- ordered PbS0.5Se0.5(11-20) surface [R-3m], 4.2 Å film: HSE06 electron affinity 2.95 eV
- Sc3InAlN5 [Imm2], (010) surface, 4.5 Å film: r²SCAN electron affinity 2.47 eV
- aluminum arsenide (AlAs), (110) surface plane, 18.2 Å film: HSE06@PBE electron affinity 4.11 eV; vs measured: AlAs (F-43m): electron affinity 3.5 eV (approximate value)
- K2S [Fm-3m], (111) surface, 12.7 Å film: PBE electron affinity 1.14 eV
- MgCdS2 [R-3m], (11-20) surface, 15.2 Å film: LAK electron affinity 3.95 eV
- GaAl4P3As2(100) surface [Imm2], 7.9 Å film: PBEsol electron affinity 4.27 eV
- sodium lanthanum oxide (NaLaO2), (110)-oriented slab, about 8 Å thick, with Dy for the outermost La: PBE electron affinity 2.46 eV
- GaAl2Bi3(010) surface [Imm2], 20.2 Å film: r²SCAN electron affinity 4.13 eV
- hexagonal-diamond Ge [P63/mmc], (0001) surface, 16.5 Å film, hydrogen-capped: r²SCAN electron affinity 3.96 eV
- In2SeS [R3m], sheet, 4 layers: PBE (remark: doubtful) electron affinity 5.19 eV
- beta-mercury sulfide(110) surface, 12.5 Å film: PBE electron affinity 5.04 eV
- Hf2ZrS4Se2 [C2/m], free-standing 2D crystal, 2 layers: rev-vdW-DF2 electron affinity 5.36 eV